Relaxed structures from a DFT study of F on S's site beside a vacancy of S in the same plane in free-standing monolayer 2H-WS2

They can include metastable forms and reference structures, such as a clean host or a free molecule. Learned potentials proposed many of the starting structures, and made any amorphous part.

A slab (FS70W36, charge -1), relaxed in HSE06:
107
Lattice="18.9535 0 0 -9.4768 16.4142 0 0 0 19" pbc="T T F"
S -1.589 4.52 7.849
S 1.668 4.632 7.821
S 3.186 1.826 7.92
S 0.006 7.306 7.919
S 6.334 1.823 8.003
S 9.478 1.823 8.028
S 12.626 1.815 8.008
S 15.816 1.826 7.97
S -0.05 1.855 7.976
S 4.778 4.577 7.986
S 7.918 4.567 8.034
S 11.068 4.566 8.037
S 14.22 4.568 7.984
S -3.17 7.252 7.985
S 3.192 7.327 7.984
S 6.341 7.31 8.037
S 12.638 7.295 8.045
S -4.744 10.019 8.043
S -1.587 10.026 8.008
S 1.587 10.041 8.007
S 4.754 10.046 8.042
S -3.17 12.761 8.035
S -0.003 12.765 8.028
S 3.166 12.771 8.041
S -7.948 15.504 8.021
S -4.754 15.498 8.02
S -1.583 15.497 8.026
S 1.579 15.497 8.03
S 4.75 15.504 8.034
S 7.907 15.498 8.032
S 9.49 7.302 8.059
S 7.909 10.039 8.066
S 11.059 10.032 8.067
S -6.333 12.766 8.055
S 6.326 12.772 8.056
S 9.474 12.767 8.065
W 1.575 2.859 9.338
W 0.043 5.376 9.35
W 3.118 0.026 9.543
W 4.731 2.743 9.527
W 14.231 2.733 9.539
W 17.291 2.822 9.505
W -3.083 5.365 9.492
W 3.161 5.482 9.507
W -1.577 8.155 9.518
W 1.578 8.187 9.525
W 6.307 0.008 9.57
W 9.474 -0.002 9.584
W 12.64 0.004 9.581
W 15.812 0.028 9.578
W 18.917 0.038 9.56
W 7.895 2.736 9.581
W 11.064 2.734 9.582
W 6.326 5.475 9.579
W 9.492 5.469 9.604
W 12.664 5.465 9.587
W -4.719 8.176 9.583
W 4.744 8.21 9.582
W 7.906 8.209 9.614
W 11.07 8.203 9.617
W -6.311 10.94 9.615
W -3.155 10.927 9.586
W 0 10.926 9.57
W 3.155 10.939 9.589
W 9.483 10.948 9.627
W 6.322 10.95 9.615
W -7.908 13.702 9.612
W -4.746 13.685 9.593
W -1.586 13.674 9.586
W 1.577 13.676 9.59
W 4.741 13.688 9.604
W 7.896 13.693 9.615
F -0.3 1.747 10.837
S 3.035 1.903 11.012
S 1.493 4.519 11.032
S -0.018 7.134 11.003
S 6.283 1.835 11.12
S 9.476 1.824 11.139
S 12.659 1.834 11.123
S 15.828 1.919 11.126
S 11.087 4.55 11.15
S 14.316 4.53 11.105
S 4.706 4.555 11.096
S 7.894 4.554 11.146
S -3.089 7.175 11.082
S 3.133 7.272 11.1
S -1.568 9.967 11.109
S 1.563 9.985 11.12
S -0.006 12.748 11.137
S -3.161 12.759 11.145
S -4.774 15.54 11.119
S -1.594 15.506 11.135
S 1.58 15.505 11.141
S 4.752 15.533 11.144
S 7.902 15.547 11.15
S -7.926 15.577 11.13
S 6.308 7.287 11.152
S 9.487 7.286 11.17
S 12.67 7.276 11.157
S -4.712 10.001 11.153
S 4.727 10.024 11.154
S 7.897 10.032 11.178
S 11.071 10.029 11.179
S -6.317 12.782 11.162
S 3.152 12.764 11.151
S 6.313 12.78 11.17
S 9.478 12.786 11.177

A slab (FS70W36, charge -2, net moment 1 μB), relaxed in r2SCAN+rVV10:
107
Lattice="19.0199 0 0 -9.5099 16.4717 0 0 0 19" pbc="T T F"
S -1.606 4.609 7.817
S 1.664 4.568 7.898
S 0.014 7.334 7.92
S -7.883 15.518 7.939
S 6.332 1.835 8.046
S 12.661 1.826 8.018
S -0.068 1.875 8.031
S 3.157 1.855 7.996
S 15.884 1.879 7.992
S 4.776 4.573 8.032
S 11.08 4.578 8.046
S 14.222 4.583 7.964
S -3.192 7.307 7.962
S 3.193 7.33 8.004
S 12.667 7.322 8.034
S -4.756 10.057 8.023
S -1.584 10.063 7.999
S 1.596 10.079 8.01
S 4.762 10.076 8.048
S 11.093 10.06 8.049
S -6.327 12.792 8.024
S -3.163 12.808 8.028
S 0.005 12.817 8.034
S 3.178 12.824 8.047
S 6.334 12.814 8.043
S 9.504 12.804 8.033
S 7.894 15.545 7.967
S -4.743 15.558 8.024
S -1.582 15.559 8.044
S 1.586 15.56 8.047
S 4.772 15.582 8.045
S 9.498 1.831 8.053
S 7.924 4.575 8.063
S 6.348 7.319 8.055
S 9.505 7.318 8.063
S 7.922 10.065 8.059
W 0.034 5.395 9.359
W -9.479 16.424 9.434
W 1.549 2.805 9.497
W 14.267 2.758 9.549
W -1.688 2.986 9.546
W 15.867 5.389 9.461
W -1.586 8.189 9.511
W 1.579 8.223 9.535
W 3.145 0.007 9.55
W 6.335 0.001 9.6
W 9.509 -0.001 9.61
W 12.687 0.013 9.6
W 15.888 0.059 9.576
W 4.727 2.741 9.594
W 7.912 2.743 9.619
W 11.095 2.746 9.603
W 3.162 5.489 9.552
W 6.333 5.488 9.617
W 9.511 5.487 9.623
W 12.687 5.487 9.587
W 4.751 8.237 9.599
W 7.922 8.237 9.623
W 11.098 8.233 9.613
W 14.274 8.215 9.569
W -6.329 10.973 9.598
W -3.163 10.965 9.579
W 0.001 10.967 9.575
W 3.164 10.983 9.599
W 6.34 10.993 9.616
W 9.512 10.985 9.608
W -7.912 13.731 9.567
W -4.752 13.722 9.586
W -1.585 13.721 9.597
W 1.587 13.728 9.605
W 4.764 13.746 9.607
W 7.922 13.751 9.581
F -0.211 2.41 10.887
S -0.031 7.166 11.012
S 3.06 1.845 11.109
S 12.705 1.848 11.146
S 15.899 1.957 11.142
S 1.494 4.575 11.085
S 14.344 4.56 11.118
S -3.12 7.198 11.067
S 3.135 7.311 11.124
S -4.731 10.038 11.148
S -1.578 10 11.111
S 1.565 10.028 11.135
S -6.34 12.818 11.148
S -3.171 12.795 11.15
S 9.516 12.84 11.143
S -7.96 15.607 11.097
S -4.786 15.566 11.135
S 4.795 15.603 11.15
S 7.994 15.655 11.099
S 6.306 1.827 11.168
S 9.51 1.829 11.172
S 4.712 4.572 11.153
S 7.916 4.572 11.183
S 11.118 4.572 11.169
S 6.324 7.321 11.177
S 9.515 7.321 11.183
S 12.707 7.312 11.154
S 4.744 10.068 11.166
S 7.927 10.078 11.178
S 11.105 10.071 11.169
S -0.003 12.79 11.153
S 3.174 12.817 11.165
S 6.353 12.843 11.167
S -1.593 15.55 11.165
S 1.595 15.56 11.167

A slab (FS70W36, charge -2, net moment 1 μB), relaxed in r2SCAN+rVV10:
107
Lattice="19.0199 0 0 -9.5099 16.4717 0 0 0 19" pbc="T T F"
S 1.64 4.662 7.811
S -0.019 1.802 7.917
S 3.214 1.814 7.892
S -1.614 4.534 7.852
S -0.005 7.335 7.925
S 6.365 1.83 7.998
S 9.523 1.833 8.037
S 12.697 1.832 8.029
S 15.913 1.852 8.004
S 4.778 4.595 7.986
S 7.938 4.582 8.039
S 11.099 4.578 8.039
S 14.25 4.574 7.971
S -3.187 7.325 7.954
S 6.348 7.333 8.044
S 12.671 7.325 8.034
S 3.187 7.35 7.995
S -4.764 10.072 8.033
S -1.589 10.079 8.006
S 1.589 10.079 8.017
S -3.175 12.817 8.033
S 0.005 12.821 8.036
S -7.974 15.55 8.021
S -4.761 15.551 8.012
S -1.576 15.558 8.03
S 1.597 15.562 8.046
S 4.773 15.568 8.045
S 7.935 15.551 8.039
S 9.51 7.325 8.059
S 4.759 10.077 8.053
S 7.925 10.071 8.069
S 11.09 10.071 8.062
S -6.355 12.817 8.052
S 3.178 12.821 8.054
S 6.34 12.815 8.064
S 9.505 12.809 8.063
W 1.563 2.851 9.286
W 0.007 5.388 9.374
W 3.135 0.021 9.535
W 4.747 2.748 9.515
W -1.474 2.814 9.49
W -3.131 5.458 9.457
W 3.146 5.492 9.512
W -1.593 8.202 9.517
W 1.569 8.215 9.539
W 6.333 0.011 9.572
W 9.514 0.005 9.599
W 12.698 0.013 9.603
W 15.878 0.027 9.59
W 18.992 0.035 9.583
W 7.924 2.744 9.59
W 11.112 2.747 9.597
W 14.307 2.774 9.556
W 6.334 5.49 9.586
W 9.519 5.488 9.61
W 12.704 5.488 9.582
W -4.74 8.222 9.572
W 4.746 8.233 9.597
W 7.923 8.235 9.622
W 11.101 8.235 9.615
W -6.337 10.983 9.613
W -3.168 10.979 9.586
W -0.003 10.976 9.581
W 3.161 10.979 9.606
W 6.335 10.985 9.626
W 9.51 10.985 9.63
W -7.937 13.746 9.615
W -4.759 13.737 9.594
W -1.587 13.73 9.595
W 1.586 13.732 9.607
W 4.759 13.743 9.62
W 7.924 13.733 9.622
F -0.29 1.6 10.987
S 3.019 1.909 10.989
S 1.44 4.479 11.03
S -0.04 7.164 11.019
S 6.297 1.842 11.126
S 12.73 1.857 11.143
S 15.981 1.955 11.092
S 4.703 4.559 11.099
S 14.374 4.586 11.105
S -3.115 7.229 11.084
S 3.124 7.284 11.117
S -1.581 10.015 11.117
S 1.56 10.023 11.138
S -7.94 15.623 11.142
S -4.789 15.598 11.122
S -1.599 15.567 11.149
S 9.514 1.836 11.157
S 7.914 4.569 11.157
S 11.127 4.574 11.16
S 6.32 7.307 11.166
S 9.516 7.314 11.178
S 12.712 7.31 11.152
S -4.734 10.044 11.153
S 4.736 10.055 11.172
S 7.921 10.064 11.189
S 11.107 10.065 11.182
S -6.338 12.828 11.167
S -3.172 12.811 11.154
S -0.007 12.802 11.155
S 3.165 12.813 11.172
S 6.336 12.821 11.185
S 9.512 12.826 11.188
S 1.592 15.569 11.164
S 4.781 15.596 11.169
S 7.928 15.583 11.163

A slab (FS70W36, charge -2, net moment 3 μB), relaxed in r2SCAN+rVV10:
107
Lattice="19.0199 0 0 -9.5099 16.4717 0 0 0 19" pbc="T T F"
S -1.593 4.644 7.773
S 15.818 1.81 7.904
S -3.196 7.368 7.93
S -0.019 1.825 7.972
S 3.164 1.846 8.026
S 12.665 1.824 8.036
S 1.621 4.565 7.969
S 14.233 4.579 7.951
S 0.019 7.328 7.966
S 12.657 7.328 8.035
S -4.766 10.082 8.032
S -1.577 10.09 8.017
S -3.165 12.825 8.049
S -7.935 15.541 8.027
S 7.952 15.546 8.046
S -4.75 15.561 8.049
S 6.341 1.837 8.07
S 9.504 1.833 8.077
S 4.75 4.579 8.083
S 7.912 4.578 8.096
S 11.077 4.576 8.058
S 3.176 7.306 8.08
S 6.329 7.316 8.107
S 9.49 7.319 8.091
S 1.598 10.065 8.066
S 4.756 10.06 8.107
S 7.913 10.062 8.105
S 11.08 10.066 8.074
S -6.343 12.81 8.056
S 0.014 12.823 8.066
S 3.184 12.813 8.093
S 6.344 12.812 8.099
S 9.5 12.803 8.08
S -1.577 15.564 8.069
S 1.592 15.557 8.074
S 4.773 15.56 8.071
W 17.356 2.868 9.332
W -0.047 5.417 9.444
W -3.121 5.502 9.412
W 14.31 2.748 9.53
W 1.522 2.771 9.52
W -1.6 8.21 9.521
W 0.021 0.01 9.574
W 3.152 0.004 9.591
W 6.336 0.004 9.624
W 9.518 0.003 9.636
W 12.691 0.018 9.62
W 15.898 0.056 9.585
W 4.741 2.74 9.621
W 7.92 2.74 9.646
W 11.106 2.747 9.621
W 3.127 5.462 9.623
W 9.512 5.486 9.646
W 12.701 5.487 9.577
W -4.747 8.231 9.564
W 1.562 8.21 9.601
W 11.097 8.233 9.628
W -6.338 10.98 9.618
W -3.166 10.981 9.593
W -0.002 10.978 9.61
W -7.922 13.728 9.621
W -4.754 13.729 9.613
W -1.583 13.728 9.622
W 1.591 13.733 9.641
W 7.935 13.745 9.644
W 6.323 5.483 9.662
W 4.738 8.222 9.662
W 7.915 8.232 9.666
W 3.164 10.978 9.653
W 6.337 10.985 9.668
W 9.51 10.981 9.651
W 4.767 13.744 9.651
F 0.2 1.624 10.905
S 3.082 1.853 11.126
S 16.021 1.981 11.082
S 1.396 4.518 11.132
S 14.397 4.587 11.065
S -3.128 7.233 11.073
S -0.078 7.195 11.077
S -1.592 10.014 11.13
S 6.319 1.824 11.195
S 9.526 1.834 11.196
S 12.747 1.867 11.152
S 4.706 4.553 11.201
S 7.925 4.567 11.213
S 11.142 4.578 11.178
S 3.114 7.288 11.19
S 6.323 7.311 11.227
S 9.524 7.316 11.208
S 12.718 7.305 11.15
S -4.735 10.041 11.155
S 1.553 10.033 11.183
S 4.739 10.061 11.222
S 7.928 10.069 11.224
S 11.112 10.061 11.194
S -6.331 12.812 11.178
S -3.17 12.801 11.171
S -0.005 12.801 11.185
S 3.173 12.822 11.209
S 6.35 12.837 11.216
S 9.522 12.826 11.201
S -7.93 15.574 11.16
S -4.776 15.567 11.169
S -1.587 15.556 11.188
S 1.603 15.571 11.196
S 4.801 15.619 11.175
S 7.955 15.629 11.167

A slab (FS70W36, net moment 1 μB), relaxed in HSE06:
107
Lattice="18.9535 0 0 -9.4768 16.4142 0 0 0 19" pbc="T T F"
S -1.591 4.549 7.824
S -0.022 1.831 7.916
S 15.786 1.825 7.914
S 1.612 4.566 7.921
S 0.015 7.306 7.929
S 3.158 1.848 7.972
S 6.315 1.834 8.03
S 9.471 1.832 8.038
S 12.624 1.826 8.007
S 4.741 4.571 8.03
S 11.057 4.568 8.04
S 14.22 4.578 7.975
S -3.175 7.265 7.97
S 3.173 7.294 8.021
S 12.629 7.293 8.037
S -4.746 10.02 8.028
S -1.584 10.038 7.998
S 1.588 10.034 8.017
S -6.328 12.758 8.035
S -3.167 12.768 8.025
S 0 12.772 8.025
S 3.165 12.767 8.038
S 6.321 12.761 8.044
S 9.472 12.754 8.043
S -7.922 15.486 7.987
S -4.748 15.506 8.017
S -1.584 15.508 8.029
S 1.578 15.505 8.029
S 4.746 15.502 8.019
S 7.906 15.481 7.989
S 7.897 4.567 8.054
S 6.322 7.296 8.057
S 9.475 7.295 8.062
S 4.744 10.029 8.05
S 7.898 10.025 8.062
S 11.052 10.024 8.054
W 17.301 2.797 9.404
W -0.044 5.44 9.406
W 3.12 0.021 9.545
W 15.827 0.036 9.542
W 18.938 0.02 9.497
W 14.247 2.741 9.526
W 1.539 2.771 9.454
W -3.071 5.401 9.479
W -1.577 8.172 9.513
W 6.304 0.008 9.581
W 9.475 0.003 9.589
W 12.647 0.011 9.574
W 4.715 2.74 9.574
W 7.889 2.738 9.6
W 11.065 2.739 9.587
W 3.126 5.462 9.563
W 6.307 5.47 9.61
W 9.484 5.468 9.613
W 12.662 5.468 9.582
W -4.724 8.181 9.573
W 1.567 8.188 9.551
W 4.731 8.201 9.604
W 7.896 8.204 9.622
W 11.064 8.201 9.612
W -6.315 10.937 9.599
W -3.159 10.933 9.573
W -0.003 10.933 9.568
W 3.154 10.94 9.595
W 6.318 10.945 9.613
W 9.478 10.942 9.615
W -7.906 13.69 9.587
W -4.749 13.683 9.582
W -1.585 13.679 9.582
W 1.58 13.681 9.587
W 4.746 13.689 9.592
W 7.899 13.692 9.592
F -0.079 1.879 10.688
S -0.048 7.189 11.05
S 6.289 1.826 11.143
S 9.483 1.825 11.148
S 12.678 1.841 11.117
S 3.062 1.858 11.078
S 15.882 1.925 11.082
S 1.429 4.523 11.055
S 14.328 4.543 11.088
S 4.693 4.552 11.142
S -3.093 7.195 11.074
S 3.12 7.274 11.132
S -4.718 10.005 11.14
S -1.579 9.983 11.104
S 1.558 10.002 11.129
S -6.322 12.777 11.146
S -3.165 12.761 11.135
S -0.006 12.756 11.135
S 3.158 12.773 11.148
S -4.777 15.525 11.122
S -1.591 15.504 11.14
S 1.59 15.511 11.139
S 4.774 15.543 11.123
S -7.94 15.56 11.104
S 7.922 15.566 11.109
S 7.892 4.554 11.166
S 11.09 4.554 11.153
S 6.303 7.29 11.172
S 9.485 7.289 11.175
S 12.668 7.279 11.151
S 4.725 10.029 11.162
S 7.896 10.034 11.176
S 11.067 10.029 11.168
S 6.32 12.787 11.158
S 9.477 12.785 11.157

A slab (FS70W36, charge -1), relaxed in HSE06:
107
Lattice="18.9535 0 0 -9.4768 16.4142 0 0 0 19" pbc="T T F"
S -1.588 4.523 7.846
S 1.673 4.633 7.822
S 3.181 1.832 7.925
S 0.007 7.304 7.919
S 6.332 1.826 8.005
S 9.477 1.826 8.029
S 12.625 1.817 8.007
S 15.815 1.828 7.969
S -0.052 1.859 7.977
S 4.779 4.578 7.989
S 7.918 4.569 8.036
S 11.067 4.568 8.037
S 14.22 4.569 7.984
S -3.17 7.253 7.984
S 3.192 7.328 7.986
S 6.341 7.311 8.039
S 12.637 7.296 8.044
S -4.744 10.02 8.042
S -1.587 10.026 8.007
S 1.587 10.042 8.007
S 4.754 10.048 8.043
S -3.17 12.763 8.035
S -0.003 12.767 8.028
S 3.166 12.772 8.041
S -7.949 15.507 8.02
S -4.755 15.502 8.02
S -1.584 15.5 8.027
S 1.578 15.499 8.03
S 4.749 15.506 8.034
S 7.906 15.5 8.031
S 9.489 7.303 8.059
S 7.908 10.04 8.066
S 11.058 10.034 8.066
S -6.333 12.768 8.054
S 6.325 12.774 8.056
S 9.473 12.769 8.064
W 1.568 2.867 9.343
W 0.048 5.371 9.347
W 3.116 0.028 9.545
W 4.73 2.746 9.53
W 14.231 2.734 9.539
W 17.286 2.827 9.505
W -3.083 5.365 9.492
W 3.162 5.483 9.51
W -1.577 8.155 9.517
W 1.577 8.188 9.525
W 6.305 0.01 9.572
W 9.473 0 9.584
W 12.639 0.006 9.581
W 15.812 0.03 9.578
W 18.917 0.039 9.559
W 7.894 2.737 9.583
W 11.063 2.736 9.582
W 6.326 5.477 9.582
W 9.492 5.47 9.605
W 12.664 5.466 9.587
W -4.719 8.177 9.582
W 4.744 8.212 9.584
W 7.905 8.211 9.615
W 11.07 8.204 9.617
W -6.311 10.941 9.613
W -3.155 10.929 9.585
W -0.001 10.927 9.569
W 3.154 10.94 9.59
W 9.483 10.95 9.626
W 6.321 10.952 9.615
W -7.909 13.704 9.61
W -4.747 13.687 9.592
W -1.586 13.676 9.586
W 1.576 13.677 9.59
W 4.741 13.69 9.603
W 7.896 13.695 9.615
F -0.29 1.755 10.831
S 3.031 1.906 11.013
S 1.494 4.524 11.038
S -0.018 7.131 11
S 6.282 1.836 11.122
S 9.476 1.825 11.14
S 12.658 1.836 11.123
S 15.828 1.921 11.128
S 14.316 4.531 11.105
S 4.707 4.557 11.1
S 7.895 4.555 11.148
S -3.09 7.176 11.081
S 3.133 7.276 11.101
S -1.569 9.967 11.107
S 1.562 9.986 11.12
S -0.007 12.749 11.136
S -3.162 12.76 11.144
S -4.775 15.541 11.119
S -1.595 15.508 11.136
S 1.579 15.507 11.141
S 4.751 15.535 11.144
S -7.928 15.578 11.13
S 7.902 15.55 11.149
S 11.087 4.551 11.15
S 6.309 7.29 11.153
S 9.488 7.289 11.171
S 12.67 7.278 11.156
S -4.713 10.003 11.151
S 4.727 10.027 11.154
S 7.898 10.035 11.178
S 11.071 10.031 11.177
S -6.318 12.784 11.161
S 3.151 12.766 11.151
S 6.313 12.782 11.17
S 9.478 12.788 11.176

A slab (FS70W36, charge +1), relaxed in rev-vdW-DF2:
107
Lattice="19.0394 0 0 -9.5197 16.4886 0 0 0 19" pbc="T T F"
S -1.615 4.583 7.804
S -0.022 1.822 7.894
S 15.889 1.858 7.917
S 1.589 4.589 7.927
S 14.275 4.604 7.947
S -3.197 7.316 7.939
S 0.015 7.307 7.938
S 6.347 1.847 8.014
S 9.522 1.843 8.023
S 12.698 1.843 7.998
S 3.179 1.856 7.954
S 4.753 4.594 8.022
S 7.928 4.59 8.038
S 11.101 4.59 8.02
S 3.179 7.319 8.019
S 6.343 7.328 8.045
S 9.51 7.329 8.041
S 12.678 7.331 8.01
S -4.769 10.073 8.002
S -1.585 10.08 7.983
S 1.596 10.069 8.011
S 4.763 10.07 8.04
S 7.928 10.07 8.044
S 11.097 10.072 8.029
S -6.354 12.817 8.009
S -3.174 12.827 8.003
S 0.009 12.828 8.011
S 3.185 12.825 8.027
S 6.35 12.818 8.03
S 9.514 12.811 8.021
S 7.944 15.55 7.971
S -7.951 15.55 7.962
S -4.761 15.576 7.993
S -1.582 15.581 8.011
S 1.598 15.58 8.017
S 4.779 15.581 8.007
W -1.581 2.842 9.409
W -0.089 5.43 9.449
W -0.004 0.011 9.497
W 3.142 0.019 9.538
W 15.916 0.047 9.545
W 1.547 2.749 9.47
W 14.33 2.775 9.531
W -3.109 5.458 9.462
W -1.588 8.204 9.516
W 6.338 0.007 9.579
W 9.526 0.007 9.591
W 12.717 0.018 9.58
W 4.738 2.753 9.58
W 7.93 2.753 9.602
W 11.123 2.758 9.59
W 3.131 5.48 9.582
W 6.333 5.494 9.615
W 9.523 5.496 9.613
W 12.713 5.499 9.577
W 1.57 8.215 9.569
W 4.748 8.235 9.614
W 7.928 8.242 9.623
W 11.108 8.242 9.605
W 14.287 8.227 9.565
W -6.346 10.988 9.592
W -3.173 10.983 9.569
W -0.001 10.981 9.574
W 3.17 10.988 9.603
W 6.346 10.993 9.617
W 9.518 10.991 9.611
W -7.938 13.748 9.582
W -4.767 13.744 9.575
W -1.587 13.741 9.581
W 1.594 13.745 9.592
W 4.774 13.756 9.597
W 7.939 13.752 9.593
F -0.031 1.888 10.72
S 3.089 1.85 11.105
S 12.751 1.862 11.138
S 16 1.958 11.079
S 1.427 4.514 11.077
S 14.388 4.587 11.098
S -3.124 7.243 11.087
S -0.06 7.216 11.081
S -1.589 10.028 11.124
S -3.177 12.819 11.147
S -7.965 15.623 11.118
S -4.794 15.592 11.134
S 4.81 15.623 11.144
S 7.969 15.635 11.127
S 6.324 1.832 11.16
S 9.533 1.837 11.168
S 4.715 4.57 11.169
S 7.929 4.576 11.186
S 11.138 4.581 11.17
S 3.133 7.302 11.166
S 6.332 7.322 11.196
S 9.527 7.325 11.191
S 12.718 7.32 11.162
S 1.565 10.047 11.156
S -4.744 10.056 11.151
S 4.748 10.073 11.187
S 7.933 10.08 11.195
S 11.116 10.077 11.18
S -6.347 12.834 11.158
S -0.003 12.815 11.154
S 3.179 12.834 11.171
S 6.354 12.845 11.179
S 9.524 12.84 11.172
S -1.593 15.575 11.156
S 1.607 15.587 11.16

A slab (FS70W36, net moment 1 μB), relaxed in rev-vdW-DF2:
107
Lattice="19.0394 0 0 -9.5197 16.4886 0 0 0 19" pbc="T T F"
S -1.603 4.575 7.806
S -0.033 1.847 7.908
S 15.873 1.844 7.913
S 3.181 1.852 7.945
S 1.626 4.597 7.887
S 0.013 7.333 7.915
S 6.349 1.841 8.009
S 9.517 1.839 8.021
S 12.684 1.834 7.992
S 4.77 4.592 8.006
S 7.936 4.588 8.034
S 11.106 4.589 8.022
S 14.277 4.597 7.956
S -3.19 7.3 7.954
S 3.19 7.331 7.999
S 6.354 7.332 8.037
S 9.519 7.33 8.044
S 12.686 7.328 8.019
S -4.767 10.068 8.013
S -1.59 10.079 7.985
S 1.596 10.08 8.001
S 4.768 10.078 8.034
S 7.935 10.075 8.046
S 11.103 10.072 8.038
S -6.356 12.819 8.02
S -3.179 12.825 8.01
S 0.003 12.828 8.011
S 3.182 12.827 8.025
S 6.352 12.823 8.031
S 9.515 12.817 8.03
S -7.96 15.561 7.974
S -4.766 15.574 7.999
S -1.588 15.577 8.013
S 1.589 15.575 8.015
S 4.772 15.577 8.007
S 7.943 15.559 7.98
W 1.553 2.792 9.434
W 17.39 2.838 9.43
W -0.03 5.437 9.399
W -0.014 0.03 9.505
W 3.138 0.022 9.541
W 15.901 0.042 9.549
W 14.311 2.758 9.53
W -3.099 5.415 9.478
W -1.584 8.202 9.515
W 1.576 8.222 9.548
W 6.335 0.008 9.58
W 9.52 0.004 9.59
W 12.706 0.013 9.579
W 4.741 2.753 9.567
W 7.928 2.75 9.598
W 11.116 2.752 9.588
W 3.146 5.487 9.554
W 6.339 5.496 9.605
W 9.527 5.494 9.613
W 12.717 5.492 9.583
W -4.745 8.22 9.573
W 4.754 8.239 9.601
W 7.933 8.243 9.621
W 11.114 8.24 9.612
W -6.342 10.988 9.601
W -3.172 10.981 9.577
W -0.001 10.981 9.571
W 3.17 10.989 9.596
W 6.348 10.997 9.615
W 9.522 10.994 9.617
W -4.768 13.746 9.583
W -1.59 13.74 9.584
W 1.589 13.743 9.591
W -7.94 13.756 9.591
W 4.769 13.755 9.597
W 7.937 13.758 9.597
F -0.102 1.879 10.731
S 3.072 1.871 11.084
S 12.735 1.852 11.138
S 15.957 1.944 11.105
S 1.445 4.532 11.069
S 14.385 4.564 11.11
S -3.112 7.222 11.089
S -0.042 7.202 11.057
S 3.137 7.304 11.145
S -1.583 10.022 11.123
S 1.567 10.042 11.147
S -7.971 15.636 11.124
S -4.797 15.598 11.137
S 4.797 15.617 11.146
S 7.961 15.64 11.132
S 6.318 1.835 11.157
S 9.526 1.834 11.166
S 4.716 4.573 11.152
S 7.928 4.576 11.181
S 11.138 4.576 11.171
S 6.333 7.323 11.187
S 9.529 7.323 11.192
S 12.725 7.314 11.168
S -4.739 10.051 11.159
S 4.748 10.073 11.179
S 7.933 10.081 11.194
S 11.118 10.076 11.186
S -6.349 12.837 11.165
S -3.177 12.818 11.155
S -0.004 12.812 11.155
S 3.175 12.831 11.168
S 6.351 12.846 11.179
S 9.522 12.845 11.177
S -1.597 15.575 11.158
S 1.599 15.582 11.16

A slab (FS70W36, charge -1), relaxed in rev-vdW-DF2:
107
Lattice="19.0394 0 0 -9.5197 16.4886 0 0 0 19" pbc="T T F"
S -1.597 4.543 7.825
S 1.667 4.651 7.808
S 3.198 1.837 7.901
S 0.004 7.342 7.899
S 6.361 1.833 7.984
S 9.52 1.834 8.01
S 12.683 1.826 7.991
S 15.885 1.836 7.95
S -0.05 1.861 7.95
S 4.795 4.597 7.968
S 7.95 4.589 8.016
S 11.115 4.587 8.018
S 14.283 4.588 7.965
S -3.185 7.287 7.965
S 6.366 7.343 8.019
S 9.529 7.335 8.039
S 12.694 7.328 8.024
S 3.202 7.359 7.966
S -4.766 10.066 8.022
S -1.594 10.075 7.987
S 1.593 10.089 7.988
S 4.773 10.092 8.024
S 7.942 10.085 8.046
S 11.107 10.078 8.046
S -6.364 12.826 8.034
S -3.185 12.822 8.014
S -0.003 12.826 8.009
S 3.18 12.83 8.022
S 6.352 12.831 8.037
S 9.515 12.827 8.044
S -7.984 15.576 8
S -4.775 15.571 7.998
S -1.59 15.57 8.006
S 1.586 15.57 8.012
S 4.769 15.575 8.014
S 7.94 15.571 8.01
W 1.575 2.865 9.337
W 0.032 5.41 9.352
W 3.133 0.029 9.538
W 14.296 2.749 9.539
W 4.751 2.755 9.525
W 17.378 2.835 9.498
W -3.095 5.39 9.492
W 3.17 5.505 9.506
W -1.583 8.196 9.514
W 1.581 8.226 9.524
W 6.335 0.01 9.568
W 9.516 0 9.583
W 12.697 0.006 9.581
W 15.881 0.03 9.574
W 19.005 0.044 9.554
W 7.928 2.749 9.581
W 11.112 2.748 9.582
W 6.35 5.5 9.579
W 9.532 5.494 9.603
W 12.72 5.488 9.584
W -4.74 8.215 9.579
W 4.761 8.247 9.581
W 7.938 8.247 9.613
W 11.119 8.241 9.614
W -6.34 10.991 9.61
W -3.171 10.98 9.582
W -0.002 10.979 9.567
W 3.167 10.99 9.589
W 6.348 11.001 9.614
W 9.524 10.999 9.624
W -4.769 13.749 9.589
W -1.594 13.738 9.583
W 1.583 13.74 9.588
W -7.945 13.766 9.608
W 4.762 13.752 9.602
W 7.931 13.757 9.612
F -0.293 1.761 10.855
S 3.043 1.91 11.028
S 1.486 4.536 11.045
S -0.022 7.17 11.022
S 6.309 1.843 11.136
S 12.716 1.845 11.14
S 15.908 1.932 11.136
S 4.722 4.575 11.112
S 14.38 4.554 11.12
S -3.104 7.21 11.094
S 3.143 7.304 11.116
S -1.578 10.015 11.123
S 1.568 10.032 11.136
S -4.797 15.611 11.132
S -7.963 15.65 11.143
S 9.517 1.833 11.156
S 7.927 4.575 11.162
S 11.135 4.572 11.166
S 6.334 7.321 11.168
S 9.528 7.321 11.185
S 12.727 7.31 11.17
S -4.735 10.048 11.166
S 4.746 10.071 11.17
S 7.932 10.079 11.192
S 11.12 10.075 11.191
S -6.347 12.842 11.174
S -3.177 12.819 11.159
S -0.008 12.808 11.152
S 3.165 12.824 11.167
S 6.342 12.84 11.185
S 9.52 12.846 11.19
S -1.603 15.578 11.151
S 1.586 15.578 11.157
S 4.774 15.606 11.16
S 7.939 15.622 11.161
